Simulation summary

Within DFT-r2SCAN, InSc3N4 (indium scandium nitride) [Imm2, orthorhombic] is found to have a hole mass (harmonic mean over directions) of 0.504 m_e, a shear modulus (Hill average) of 67.68 GPa, a Young's modulus (Hill average) of 178.7 GPa, a Poisson's ratio (Hill average) of 0.320 and a longitudinal speed of sound in a polycrystal of 7.459 km/s.
Within DD-r2SCANH, K2Li4SbAs [Pmm2, orthorhombic] is found to have an onset of strong absorption (10 per μm) of 3.075 eV, a reflectance at 589 nm of 19.67 %, a refractive index at 589 nm of 2.593, an extinction coefficient at 589 nm of 0.043, a refractive index at 193 nm of 1.119 and an extinction coefficient at 193 nm of 1.857.
Within M05, Na2InBiCl6 (sodium indium bismuth chloride) [R3, rhombohedral] is found to have a calculated smallest direct gap of 5.041 eV.
Within PBE0, Ag2AlBSe4 [I-4, tetragonal] is found to have a calculated smallest direct gap of 3.095 eV.
Within DFT-HSE06, Ti3InN (titanium indium nitride) [Pm-3m, cubic] (uniaxial strain ∥ [001]: -1.6%) is found to have a volume of 14.5 Å³ per atom.
BaSr2CaS4 [Cmmm] (-2% biaxial strain in the (001) plane) was studied in DFT-HSE06 (remark: doubtful), where its electron effective mass equals 0.41 electron masses.
RaPtCl6 (radium platinum chloride) [R-3m, rhombohedral] ((0001) biaxial strain, ε = -0.75%) was studied in LAK, where its median energy of the optical transitions equals 7.669 eV.
Within MEAM (force field), CoNi5 [P2/m] (+1.5% biaxial strain in the (100) plane, other dimensions held) is found to have an energy relative to the unstrained cell of 6.821 meV/atom and a mean in-plane stress, positive in tension of 6.392 GPa.
Within PET-MAD-S 1.6 (machine-learned potential), VPd2 [Immm] (-1% biaxial strain in the (010) plane) is found to have an energy relative to the unstrained cell of 1.666 meV/atom and a mean in-plane stress, positive in tension of -1.920 GPa.
HfAgSi2 [P4/nmm] was studied in DFT (LDA) (remark: doubtful: it includes the strain energy of another functional's geometry), where its formation energy equals -0.37 eV per atom.
ScInTe3 (scandium indium telluride) [Cmc21, orthorhombic] (uniaxial strain ∥ [100]: -3%) was studied in HSE06+D3, where its volume equals 32.8 Å³ per atom.
LuC2 [C2/m] was studied in DFT-PBEsol, where its volume equals 11.9 Å³ per atom.